* Cd2KCsSb2 in #164: HISS calculated lowest direct bandgap 0.992 eV, orientationally averaged effective hole mass (harmonic average) 0.120 m_0
* ZnInScSe3 in #11: sX-LDA calculated lowest direct bandgap 1.850 eV
* Mg2Cd3Se2Te3 in Imm2, (010) surface, 6.7 Å film: HSE06 calculated lowest direct bandgap 2.299 eV
* Ca2Ta2O7 in C2/m, (110) surface, 5.4 Å film: PBEsol calculated lowest direct bandgap 3.930 eV
* AlSiO3(10-10) in #162, 4.1 Å film: vdW-DF3-opt2 calculated lowest direct bandgap 2.921 eV
* Ra2TeH2, film with its surfaces parallel to the (101) planes, about 8 Å thick (on the ordered crystal's own axes), with I for the outermost H: HSE12s calculated lowest direct bandgap 2.830 eV
* Cs5HF4 in #87: HSE12s calculated lowest direct bandgap 4.748 eV
* Sb2AsS2 in #12, two-dimensional crystal, 2 layers: HISS+SOC calculated lowest direct bandgap 1.529 eV
* Zn2HgTe3(010) in #44, 6.6 Å film: HSE06 calculated lowest direct bandgap 2.065 eV
* ZnInAsTe in R3m, (11-20) surface, 8.6 Å film: HSEsol+SOC calculated lowest direct bandgap 1.650 eV
* ScTeI in #156: r2SCAN+D3(BJ) calculated lowest direct bandgap 2.014 eV
* CaSb(11-20) in #160, 7.2 Å film: HISS calculated lowest direct bandgap 0.523 eV
* GeS2 in Fdd2, (010) surface, 20.7 Å film: HSE06 calculated lowest direct bandgap 2.745 eV
* Ruddlesden-Popper distrontium titanate: HSE06 calculated lowest direct bandgap 3.758 eV
* Mo2SSe3 in Pmc21, sheet, 1 layer: r2SCAN+D3(BJ) calculated lowest direct bandgap 1.613 eV
* β-lithium alanate: rev-vdW-DF2 calculated lowest direct bandgap 4.278 eV
* Ag3LiCl4 in #121: HSE06 calculated lowest direct bandgap 3.419 eV
* Rb2MgFeH6 in P-3m1: v2-sregTM calculated lowest direct bandgap 1.705 eV
* SrMg2Sn2 in P4/nmm, (100) surface, 7.1 Å film: PBEsol (remark: doubtful: the gap is so narrow that the bands may be crossed or inverted) calculated lowest direct bandgap 0.159 eV
* PtSSe in #164, two-dimensional crystal, 2 layers: r2SCAN+D3(BJ) calculated lowest direct bandgap 1.266 eV
* Cs3ClBr2 in P-3m1, (10-10) surface, 4.3 Å film: HISS calculated lowest direct bandgap 4.809 eV
* Ga2In2P3As(010) in #8, 6.0 Å film: HSE06 calculated lowest direct bandgap 1.761 eV
* Cd5S2Se3(11-20) in #160, 8.5 Å film: MS2 calculated lowest direct bandgap 1.771 eV
* InBi2O4F in #12: vdW-DF-cx calculated lowest direct bandgap 2.323 eV
* Hg2Cd2MgS5 in #119: HSE06 calculated lowest direct bandgap 1.698 eV
* Hg2MgS3(010) in #44, 18.4 Å film: HISS calculated lowest direct bandgap 2.216 eV
* BiVO4 in Pbcn, (010) surface, 17.8 Å film: HISS calculated lowest direct bandgap 4.484 eV
* TlYSeTe(11-20) in #187, 8.4 Å film: r²SCAN calculated lowest direct bandgap 1.892 eV
* AgScF4 in #14: HSE06 calculated lowest direct bandgap 4.353 eV
* PbCs2Br4(100) in #12, 6.2 Å film: HSE06 calculated lowest direct bandgap 4.171 eV
* CdHg2S3 in Cc: HSE06 calculated lowest direct bandgap 0.919 eV
* PtHf2S3Se3 in #8, two-dimensional crystal, 1 layer: r2SCAN+D3(BJ) calculated lowest direct bandgap 1.277 eV